Simulation summary

Be substituting for Si (site 3 of 3) in 6H-SiC (P63mc) (1 in 24) was studied in GFN1-xTB (tight binding), where its calculated widest band gap in the vicinity of the Fermi level equals 2.037 eV and its calculated gap between the highest occupied and lowest unoccupied levels equals 0.000 eV. In experiments on undoped SiC (6H, P63mc), the band gap is 3.03 eV.